Computed values

Q: What does r2SCAN+U+rVV10 give for Fe2OCl4 in Cm?
A: The net magnetic moment μ is 0.0 μB/atom.

Task: estimate the r2SCAN+U result for V$_7$O$_{15}$ in No. 8.
Answer: enthalpy of formation -2.4 eV/atom

Task: estimate the PBEsol+DMFT at 600 K with a fixed double counting, paramagnetic result for Co$_4$KS$_4$ in No. 65 (double counting: fixed, kelvin: 600).
Answer: E$_g$ (DMFT, paramagnetic) 0.0 eV, DMFT mass enhancement 1.8, linear specific-heat coefficient γ (DMFT, per f.u.) 63.3 mJ/(mol K²), maximum persistent local moment μ$_{loc}$ (one Cartesian component, paramagnetic DMFT) 0.7 μ_B and maximum DMFT instantaneous local moment √⟨m_z²⟩ 1.64 μ_B

Q: What does GGA-PBE give for H$_3$B$_7$O$_9$ in No. 146?
A: The calculated lowest direct bandgap is 5.77 eV.